Calculated properties

compound  symmetry  case  method  remark  result
strontium vanadate fluorapatite (Sr<sub>5</sub>V<sub>3</sub>O<sub>12</sub>F)  -  Gd replacing Sr, Wyck. 6h, x/a = 0.01, y/b = 0.25, z/c = 0.25  DFT-HSE06  4f levels left out  donor level (+1/0) above E<sub>v</sub> 4.60 eV; donor ionization energy (+1/0) 1.06 eV
ScAlN2  Pmc21  Al on N's site, site 2a at 0 0.18 0.56  DFT-HSE06  further charges may be stable  acceptor ionization energy (0/-1) 3.27 eV; acceptor level (0/-1) below E<sub>c</sub> 0.96 eV; double acceptor level (-1/-2) above E<sub>v</sub> 3.56 eV; double acceptor level (-1/-2) below E<sub>c</sub> 0.67 eV
HfSiO4  I41/amd  Al on Si's site next to P on Si's site  DFT-HSE06  -  binding energy E<sub>b</sub> (E<sub>F</sub> at the VBM, energy released on pairing) -0.13 eV; binding energy E<sub>b</sub> (E<sub>F</sub> at midgap, energy released on pairing) 0.29 eV; binding energy E<sub>b</sub> (neutral pair from neutral constituents, energy released on pairing) 6.32 eV
bismuth tellurium iodide  P2<sub>1</sub>/m  F replacing Te  r2SCAN+rVV10 with HSE06 band edges  further charges may be stable  transition level (+1/-1) above E<sub>v</sub> 1.15 eV; transition level (+1/-1) below E<sub>c</sub> 0.57 eV
Ca<sub>2</sub>Ge<sub>3</sub>O<sub>8</sub>  C2/m  (31-1)-oriented surface, 2 O termination above Ge, from the bulk band edges  DFT-r2SCAN  -  ionization energy 7.11 eV
AlCuTeSe  I2<sub>1</sub>2<sub>1</sub>2<sub>1</sub>  (110)-oriented surface, CuAlTe<sub>2</sub> termination above CuAlSe<sub>2</sub>, from the bulk band edges  DFT-HSE06  -  conduction band minimum below the vacuum level 3.91 eV
lanthanum diselenide  P2<sub>1</sub>/c  S replacing Se, 4e site at (0.13, 0.74, 0.13), most favorable growth conditions for the defect  r2SCAN+rVV10 with HSE06 band edges  -  formation energy (E<sub>F</sub> = E<sub>g</sub>/2) 0.06 eV
cubic Y2O3  Ia-3  interstitial H next to interstitial H  DFT-r2SCAN  -  metastable double donor level (+2/+1) above E<sub>v</sub> 3.86 eV; metastable donor level (+1/0) above E<sub>v</sub> 0.75 eV; metastable acceptor ionization energy (0/-1) 4.44 eV; metastable double acceptor level (-1/-2) above E<sub>v</sub> 1.68 eV
AgAl<sub>0.5</sub>Sc<sub>0.5</sub>O<sub>2</sub>  R-3m  random alloy  DFT-HSE06  -  calculated VBM–CBM gap 3.09 eV
ZrV0.25Mn0.75P  Pnma  random alloy  DFT-r2SCAN  -  V/N 15.1 A^3/atom
CaSr<sub>4</sub>O<sub>5</sub>  I4/m  O-site vacancy, Wyckoff position 2b at (0, 0, 0.5)  DD-RSH-CAM  further charges may be stable  double donor level (+2/+1) above E<sub>v</sub> 3.40 eV; double donor level (+2/+1) below E<sub>c</sub> 3.12 eV; donor level (+1/0) above E<sub>v</sub> 4.94 eV; donor ionization energy (+1/0) 1.57 eV
Zr<sub>3</sub>CN<sub>2</sub>  P-3m1  (10-11)-oriented surface, N termination above Zr and N  DFT-r2SCAN  -  workfunction 3.28 eV